First-principles data

Crystal; Symmetry; System; Functional; Remark; Result
Fe-Co-Ga compound Fe5Co6Ga; #71; -; MACE-MPA-0 (machine-learned potential); -; lowest ω_opt(Γ) (< 0 if imaginary) 121.6 cm-1
BaHfV2O8 (barium hafnium vanadium oxide); #164; -; DFT-r2SCAN; doubtful; directionally averaged hole effective mass (harmonic mean) 2.141 m_0
CI2OS; #14; -; r2SCAN+D3(BJ); -; K0 7 GPa
Heusler ZrCo2Al; -; on the lattice of ZrCo2Ga; PBEsol+DMFT; -; "maximum PM-phase persistent d-shell moment 0.384 Bohr magnetons; maximum short-time (τ = 0) d-shell moment 1.427 Bohr magnetons; ratio of the quasiparticle effective mass to the band mass 1.715"
C8H18N2O4; #12; at 3 GPa; HSE06+D3(BJ); -; theoretical direct gap Eg,dir 6.716 eV
La-Pd-Bi compound LaPd6Bi; #123; -; DFT-PBEsol; -; lowest ω_opt(Γ) (< 0 if imaginary) 74.19 cm-1
Cu2BiAlSe4 (copper bismuth aluminum selenide); #121; -; DFT-HSE06; -; cell volume per atom 24.9 Å³/atom
C3H12AlN; #160; at 3 GPa; r2SCAN+D3(BJ); doubtful; electron effective mass m* 1.82 m_0
CO2-III; Cmce; -; rVV10; -; relative total energy (P42/mnm phase taken as zero) 0.60 meV/atom
B6As5Sb; Pm; -1% biaxial strain in the (100) plane; sX-LDA; -; theoretical direct gap Eg,dir 1.332 eV
WMo2S6 (tungsten molybdenum sulfide); -; 2D slab, +1.5% biaxial strain in its plane; DFT-r2SCAN; -; electron affinity 4.66 eV
La-Rh-Cu-Bi compound La2Rh4CuBi3; #115; -; DFT-HSE06; -; formation energy from the elements -0.68 eV atom⁻¹